DFT results

With OFR2, we obtain for trigonal SnSeTe (P-3m1) (remark: doubtful) a D(E) averaged from about 0.2 eV below to about 0.2 eV above EF of 0.669 states/eV per atom.